Relaxed structures from a DFT study of Al on Si's site next to a vacancy of Si in Si (Fd-3m)

They can include metastable forms and reference structures, such as a clean host or a free molecule. Learned potentials proposed many of the starting structures, and made any amorphous part.

A periodic cell (AlSi254, charge -1, net moment 2 μB), relaxed in HSEsol:
255
Lattice="-10.831 10.831 10.831 10.831 -10.831 10.831 10.831 10.831 -10.831" pbc="T T T"
Si 9.477 9.474 -9.473
Si 10.828 8.117 -8.116
Si 8.123 10.83 -8.12
Si 9.481 6.761 -6.754
Si 14.886 6.772 -6.762
Si 12.186 9.472 -6.762
Si 9.477 12.181 -6.766
Si 6.79 9.472 -6.747
Si 10.847 5.432 -5.382
Si 8.158 8.125 -5.379
Si 5.417 10.83 -5.414
Si 9.479 4.064 -4.058
Si 6.783 6.761 -4.056
Si 4.064 9.474 -4.06
Si 6.771 12.181 -4.06
Si 4.061 14.89 -4.059
Si 14.886 4.12 -4.003
Si 12.205 6.791 -4.012
Si 9.534 9.471 -4.003
Si 10.847 2.74 -2.69
Si 16.243 2.714 -2.705
Si 8.155 5.432 -2.69
Si 5.421 8.117 -2.709
Si 2.708 10.828 -2.705
Si 8.128 10.828 -2.705
Si 5.415 13.536 -2.704
Si 13.585 5.526 -2.597
Si 10.94 8.171 -2.597
Si 9.481 1.369 -1.362
Si 14.886 1.36 -1.351
Si 1.355 4.062 -1.355
Si 6.783 4.066 -1.362
Si 17.6 4.058 -1.354
Si 4.062 6.758 -1.364
Si 6.775 9.472 -1.351
Si 9.473 12.186 -1.354
Si 1.351 14.893 -1.351
Si 12.205 4.111 -1.332
Si 9.525 6.791 -1.332
Si 1.35 9.477 -1.35
Si 4.06 12.183 -1.349
Si 0.001 -0.003 0.001
Si 5.426 0.012 0
Si 10.828 0.007 -0.005
Si 16.243 0.003 0.001
Si 2.71 2.707 -0.002
Si 8.158 2.744 0.003
Si 13.543 2.724 0.006
Si 5.421 5.414 -0.005
Si 10.94 5.526 0.049
Si 2.709 8.12 -0.003
Si 8.139 8.129 0.006
Si -0.007 10.829 0.006
Si 5.417 10.828 0.001
Si 2.704 13.538 0.004
Si 2.703 18.951 0.003
Si 6.79 1.375 1.35
Si 12.186 1.36 1.349
Si 9.534 4.12 1.349
Si 6.775 6.772 1.349
Si 9.477 -1.35 1.351
Si 14.895 -1.355 1.359
Si 4.065 -1.35 1.353
Si 1.357 1.352 1.354
Si 17.599 1.354 1.357
Si -1.353 4.059 1.355
Si 4.064 4.063 1.351
Si 14.896 4.081 1.359
Si 1.35 6.773 1.354
Si 12.352 6.938 1.367
Si 4.059 9.481 1.359
Si 9.495 9.482 1.359
Si 1.347 12.187 1.361
Si 6.769 12.184 1.357
Si 4.057 14.894 1.358
Si 1.342 17.589 1.356
Si 5.412 -2.707 2.711
Si 10.832 -2.707 2.705
Si 16.257 -2.708 2.72
Si 2.707 -0.003 2.711
Si 8.123 0.003 2.707
Si 13.538 0.003 2.706
Si 0.002 2.705 2.709
Si 5.417 2.708 2.707
Si 10.832 2.714 2.706
Si 16.244 2.714 2.707
Si -2.705 5.415 2.709
Si 2.708 5.418 2.705
Si 8.128 5.418 2.706
Si 13.531 5.425 2.718
Si -0.007 8.129 2.706
Si 5.417 8.124 2.706
Si 10.84 8.116 2.718
Si 2.706 10.843 2.72
Si 8.128 10.83 2.707
Si -0.015 13.534 2.718
Si 5.413 13.539 2.711
Si -2.713 16.232 2.718
Si 2.701 16.245 2.715
Si -1.387 12.169 4.046
Si 9.479 -4.062 4.06
Si 6.768 -1.351 4.063
Si 12.188 -1.354 4.06
Si 4.063 1.353 4.063
Si 9.477 1.357 4.059
Si 14.894 1.355 4.062
Si -4.061 4.063 4.064
Si 1.352 4.065 4.06
Si 6.771 4.063 4.059
Si 12.183 4.058 4.063
Si -1.36 6.772 4.061
Si 4.06 6.773 4.06
Si 9.473 6.769 4.063
Si 14.899 6.76 4.053
Si 1.347 9.484 4.064
Si 6.769 9.48 4.062
Si 12.175 9.485 4.053
Si 4.056 12.206 4.084
Si 1.344 14.897 4.077
Si 6.764 14.894 4.065
Si 5.412 -5.413 5.422
Si 2.712 -2.702 5.433
Si 8.125 -2.707 5.414
Si 13.541 -2.711 5.415
Si 0.001 -0.002 5.422
Si 5.413 -0.001 5.422
Si 10.832 0.001 5.413
Si -2.708 2.707 5.417
Si 2.707 2.711 5.414
Si 8.123 2.708 5.415
Si 13.538 2.706 5.419
Si -5.416 5.415 5.42
Si -0.003 5.42 5.415
Si 5.415 5.418 5.413
Si 10.829 5.415 5.415
Si -2.766 8.129 5.358
Si 2.704 8.127 5.415
Si 8.12 8.124 5.419
Si 13.533 8.119 5.398
Si -0.015 10.84 5.412
Si 5.413 10.833 5.417
Si -2.711 13.536 5.414
Si -5.407 16.232 5.412
Si 2.709 13.575 5.452
Si -1.39 9.475 6.735
Si -4.079 12.169 6.738
Si 9.477 -6.769 6.77
Si 6.769 -4.062 6.767
Si 12.186 -4.064 6.77
Si 9.478 -1.354 6.767
Si 4.065 -1.349 6.789
Si 1.352 1.355 6.767
Si 6.77 1.355 6.771
Si 12.183 1.352 6.773
Si -1.355 4.063 6.77
Si 4.061 4.064 6.768
Si 9.476 4.062 6.771
Si -4.064 6.772 6.765
Si 1.351 6.771 6.77
Si 6.766 6.769 6.773
Si 12.186 6.771 6.765
Si 4.057 9.481 6.771
Si 9.474 9.477 6.772
Si 1.344 12.199 6.775
Si 6.765 12.188 6.771
Si 8.121 -5.416 8.123
Si 13.543 -5.436 8.103
Si 5.424 -2.715 8.134
Si 10.83 -2.71 8.125
Si 2.7 0.01 8.134
Si 8.126 0.001 8.123
Si -0.002 2.707 8.123
Si 5.415 2.712 8.123
Si 10.828 2.707 8.128
Si -2.709 5.42 8.121
Si 2.705 5.415 8.125
Si 8.121 5.413 8.128
Si 13.536 5.417 8.124
Si -5.419 8.129 8.118
Si -0.022 8.128 8.103
Si 5.411 8.124 8.126
Si 10.831 8.121 8.124
Si -8.119 10.829 8.118
Si -2.713 10.84 8.11
Si 2.701 10.838 8.122
Si 8.119 10.832 8.126
Si -5.407 13.534 8.11
Si 9.479 -9.479 9.477
Si 9.471 -4.06 9.48
Si 6.759 -1.346 9.469
Si 4.068 1.345 9.469
Si 9.471 1.352 9.481
Si -4.065 4.065 9.477
Si 1.355 4.056 9.48
Si 6.767 4.056 9.481
Si -6.771 6.773 9.475
Si -1.355 6.771 9.476
Si 4.06 6.767 9.481
Si 9.476 6.767 9.48
Si -9.475 9.477 9.475
Si -4.061 9.484 9.472
Si 1.342 9.478 9.467
Si 6.766 9.477 9.482
Si -6.764 12.187 9.472
Si 4.073 -3.893 9.646
Si 1.521 -1.341 9.646
Si 8.125 -8.125 10.832
Si 5.424 -5.406 10.825
Si 10.83 -5.414 10.83
Si 8.104 -2.712 10.827
Si 5.246 -0.168 10.82
Si 0.009 0.01 10.825
Si -2.71 2.711 10.832
Si 2.702 2.689 10.827
Si 8.065 2.65 10.838
Si -5.42 5.418 10.832
Si 0 5.415 10.83
Si 5.412 5.409 10.837
Si 10.809 5.395 10.837
Si -2.71 8.127 10.829
Si 2.703 8.125 10.828
Si 8.121 8.12 10.835
Al 3.386 -2.028 11.511
Si 6.659 1.244 12.138
Si 6.759 -4.071 12.193
Si 9.46 -1.359 12.18
Si 1.344 1.344 12.193
Si 4.055 4.046 12.18
Si 9.441 4.026 12.184
Si -1.357 4.064 12.186
Si -4.065 6.773 12.185
Si 1.356 6.767 12.185
Si 6.77 6.763 12.192
Si 5.246 -2.719 13.371
Si 2.695 -0.168 13.371
Si 8.074 -0.021 13.519
Si -0.002 2.712 13.54
Si 5.394 2.659 13.519
Si -2.712 5.418 13.54
Si 2.712 5.41 13.537
Si 6.659 -1.401 14.784
Si 4.013 1.244 14.784
Si -1.354 1.355 14.895
Si 6.752 4.03 14.877
Si 1.356 4.056 14.892
Si 4.067 6.763 14.895
Si 5.394 -0.021 16.199
Si -2.71 2.708 16.248
Si 2.713 2.65 16.189
Si 0.003 5.413 16.246
Si -0.002 0.001 16.251
Si 4.055 -1.359 17.585
Si 1.356 1.352 17.596
Si 4.059 4.026 17.565
Si 0.003 2.707 18.952
